Computed values

thermal ALD of RhSi on Si-terminated MnP-type RhSi(011) (axes b < a < c) from [RhCl(CO)2]2, then SiCl4, then H2, doses: 10 Pa for 2 s then 100 Pa for 10 s then 100 Pa for 10 s, with 5 s purges; a mean-field microkinetic model on RPBE//rev-vdW-DF2 (worse than guessing on published processes) (remark: this model missed its lab check; growth from the precursor alone may be false; the model has no sink for the precursor's carbon, so any that stays limits growth; saturation is unsure, as dense layers rebuild the surface; self-limited growth, off the film's composition); net Rh growth per cycle at 300 °C: 1.9 atoms/nm²; net Si growth per cycle at 300 °C: 0.00 atoms/nm²; net Rh growth per cycle at 400 °C: 5.8 atoms/nm²; net Si growth per cycle at 400 °C: 0.00 atoms/nm²